Computed values

According to r2SCAN molecular dynamics, the recoil ejection of WF2 from the surface of F-modified W(110) (7.1 F nm⁻² added to the bare surface) (kick along the outward normal to the group WF2 as a whole with ligands that it shared with its neighbours, which has 10 W-W and 3 F-W bonds to the surface and whose W lies 1.55 Å below the highest atom, 0.85 nm² cell at 0 K) (remark: not checked against measurements) has an estimated final outward KE of escaped WF$_2$ following a recoil of 12.25 eV of 0.59 eV and an estimated final outward KE of escaped WF$_2$ following a recoil of 17.91 eV of 6.59 eV.